Calculated properties

Task: estimate the harmonic transition-state theory on r²SCAN+rVV10//rev-vdW-DF2 result for N₂H₄* dissociation into NH₂NH* + H* on the Ru(0001) surface at an acac coverage of 2.5 nm⁻² (1.59 nm² cell, acac: acetylacetonate) (remark: the same calculation in rev-vdW-DF2 missed its lab check on clean surfaces' barriers; the barrier may be too high, as the path starts above the reactants' lowest state; any barrier to entering the layer is left out).
Answer: log10 of the reactive sticking probability at 300 °C, assuming no blocking by the layer 0.0

Task: estimate the rev-vdW-DF2//r²SCAN+rVV10 result for the etch step *TiCl3 + HCl(g) → *TiCl3-Cl + H (on 1 O) (HCl splitting its H-Cl bond; once the site has reacted with 3 HCl) on pristine anatase TiO₂(101) (periodic surface cell, 1.16 nm² in area) (remark: not checked against measurements; a higher saddle may lie on the way; a lower path may exist; other bonds change too; the product isn't quite the equation's; the saddle covers only a later part of the step; the saddle covers only part of the step; the saddle may be that of another motion).
Answer: E_a,rev 0.58 eV

Task: estimate the DFT (LDA) result for rutile-structured TiO₂ with 2 aluminum substituted for titanium and 1 missing oxygen atom per 8 formula units (lowest arrangement found, (100) film at 0% biaxial strain, space group Cm, the ideal rutile cell's axes) (remark: the same calculation in r2SCAN+rVV10 missed its lab check; r2SCAN+rVV10 missed a lab check of how strain shifts anatase's soft mode; undoped rutile TiO2 comes out much too soft).
Answer: soft-mode frequency (E ∥ a) 272 cm-1, soft-mode frequency along the b axis 272 cm-1, soft phonon frequency for polarization along c 126 cm-1, soft-mode dielectric strength normalised to the sum over all polar phonons (E ∥ a) 0.11, relative weight of the soft mode in the phonon part of the permittivity (E ∥ b) 0.11 and proportion of the ionic dielectric response along c arising from the soft phonon 0.13

Task: estimate the rev-vdW-DF2 result for NH2 adsorbed on bare Cu(111) (coverage 1.14 per nm², intact) (remark: the same calculation in r2SCAN+rVV10 missed its lab check).
Answer: adsorption energy (negative if bound) -2.53 eV

Task: estimate the DFT (r2SCAN) result for interstitial O in a TiN(001)/m-ZrO₂(010)/TiN(001) stack (d = 2.1 Å from the electrode's outermost plane, interface 2, 9.2×10¹³ cm^-2) (remark: one site in one model; the defect moves or rebonds away from this site; includes a wider rearrangement of the stack; not checked against measurements).
Answer: formation energy with E_F at the electrode Fermi level, relative to O₂ molecules -5.63 eV

Task: estimate the r²SCAN+rVV10 result for the reaction Ca-O + H2O → Ca-OH + H-O of one molecule with one Ca-O bond in CaMgSi₂O₆ (amorphous) (attack at the Ca of one CaO6 unit, on a typical 2.27 Å bond whose leaving O is linked to 1 Si and 2 Ca at 117° and 135° to it) (remark: this method missed its lab check on reaction energies; a learned potential made the glass; other bonds change too; the search is unsure in glasses with a metal; the attacked bond doesn't fully break).
Answer: Gibbs free energy of reaction at 25 °C with each gas at 1 bar 0.95 eV, Gibbs free energy of reaction at 400 °C with each gas at 1 bar 1.57 eV and Gibbs free energy of reaction at 900 °C with each gas at 1 bar 2.35 eV

Task: estimate the PBE0-D3(BJ)//ωB97X-D3(BJ) result for the gas-phase dissociative ionization e⁻ + Si(vinyl)3 → Si(vinyl)2 + C2H3⁺ + 2 e⁻ (remark: not checked against measurements).
Answer: thermochemical threshold at 0 K 11.83 eV

Task: estimate the PBEsol on r²SCAN geometries result for Si vacancy (V_Si) diffusion in tungsten silicide (No. 139) (self-diffusion, chemical potentials bounded by the elemental phases or spontaneous vacancy formation, competing compounds not considered) (remark: the same calculation in r2SCAN missed its lab check; may not be converged with the cell's size; diffusion in real samples may be far faster).
Answer: activation energy of diffusion with equilibrium vacancies, W-rich 2.31 eV and activation energy of diffusion with equilibrium vacancies, Si-rich 2.98 eV